Calculations on the neutral lead vacancy (V<sub>Pb</sub>) (site 2 of 2) in CsNaPb<sub>2</sub>Br<sub>6</sub> (space group R3) (40-atom host supercell) with revTPSS (remark: doubtful) yield a total magnetic moment per cell of 0.500 μB and a max. atomic spin moment m<sub>s</sub> of 0.047 μB.
Calculations on scandium-site cobalt (Co<sub>Sc</sub>) in scandium orthoaluminate perovskite (space group Pnma) (1 of 8 replaced) with TM yield a total magnetic moment per cell of 4 μB and a max. atomic spin moment m<sub>s</sub> of 2.935 μB.
Calculations on Cu substituting for Zn (site 3 of 4) in MgZn2O3 (space group Amm2) (1 in 8) with vdW-DF yield a total magnetic moment per cell of 1 μB and a max. atomic spin moment m<sub>s</sub> of 0.554 μB.
With WC, we obtain for silver-site ruthenium (Ru<sub>Ag</sub>) in chalcopyrite silver aluminum ditelluride (10% Ru substitution) a total magnetic moment per cell of 3 μB and a max. atomic spin moment m<sub>s</sub> of 1.746 μB.
Calculations on a neutral Li interstitial in Hg2TeBr3 (space group P21/c) (24-atom cell) with PBEsol+D3(BJ) yield a total magnetic moment per cell of 1 μB and a max. atomic spin moment m<sub>s</sub> of 0.432 μB.
Calculations on oxygen-site nitrogen (N<sub>O</sub>) (site 8 of 8) in MgCd<sub>3</sub>Zn<sub>4</sub>O<sub>8</sub> (space group Pm) (1 of 16 replaced) with TASK yield a total magnetic moment per cell of 1 μB and a max. atomic spin moment m<sub>s</sub> of 0.578 μB.
With HSE, we obtain for aluminum-site iron (Fe<sub>Al</sub>) in CuAl<sub>2</sub>O<sub>4</sub> (copper(II) aluminate) (space group I4<sub>1</sub>/amd) (1 of 8 replaced) a total magnetic moment per cell of 5 μB, a max. atomic spin moment m<sub>s</sub> of 1.033 μB and an electronic DOS in a window of about ±0.4 eV centered on the Fermi energy of 0.001 states/eV per atom.
With GGA-PBEsol, we obtain for the neutral aluminum vacancy (V<sub>Al</sub>) (site 3 of 3) in InAl<sub>5</sub>P<sub>6</sub> (space group C222) (24-atom host supercell) (remark: doubtful) a total magnetic moment per cell of 0.423 μB and a max. atomic spin moment m<sub>s</sub> of 0.040 μB.